DFT results

harmonic transition-state theory on optB88-vdW//rev-vdW-DF2 gives CH3OH* → CH3O* + H* on Mo(321) precovered with 10.8 F/nm² (1.11 nm² of surface per periodic cell) (remark: the same calculation in rev-vdW-DF2 missed its lab check on clean surfaces' barriers; any barrier to entering the layer is left out) a log10 of the reactive uptake coefficient at 300 °C, excluding site blocking by the layer of -2.2.